DFT results

Within r2SCAN meta-GGA, trigonal LiMgGa (#164) is found to have a ΔH_f of -0.12 eV atom⁻¹. rhombohedral NbSeBr (#160) was studied in r2SCAN+D4, where its ΔH_f equals -1.10 eV atom⁻¹. ZrOs2 (P63/mmc) was studied in r2SCAN meta-GGA, where its ΔH_f equals -0.43 eV atom⁻¹. Within r2SCAN+U, rhombohedral Ac2CoRhO6 (#148) is found to have a ΔH_f of -2.51 eV atom⁻¹. Within r2SCAN+rVV10, Rb2Tl3InCr6O24 (Cm) is found to have a ΔH_f of -1.73 eV atom⁻¹. rhombohedral BiZnTe (#166) was studied in r2SCAN+D4, where its ΔH_f equals -0.27 eV atom⁻¹. Within r2SCAN meta-GGA, orthorhombic KWSbO6 (#74) is found to have a ΔH_f of -2.06 eV atom⁻¹. ThNBr (P4/nmm) was studied in r2SCAN+rVV10, where its ΔH_f equals -2.27 eV atom⁻¹. Within r2SCAN+rVV10, monoclinic Cs2NaBAs2 (#12) is found to have a ΔH_f of -0.46 eV atom⁻¹. SrNiP (P63/mmc) was studied in r2SCAN meta-GGA, where its ΔH_f equals -0.95 eV atom⁻¹. Within r2SCAN meta-GGA, cubic ZrNi3H4 (#215) is found to have a ΔH_f of -0.18 eV atom⁻¹. Within r2SCAN+rVV10, CdTi2Si2N5 (R-3m) is found to have a ΔH_f of -1.37 eV atom⁻¹.